DFT results

Hf6PdGa2 (P-62m), (10-10) surface plane, d_slab = 13.5 Å by r2SCAN+SOC -> theoretical electronic band gap 0.00 eV
LaRuSn, thin film exposing the (001) face, ~10 Å thick, indexed on the ordered crystal's axes, outermost La replaced by Y by HSE06 -> theoretical electronic band gap 0.00 eV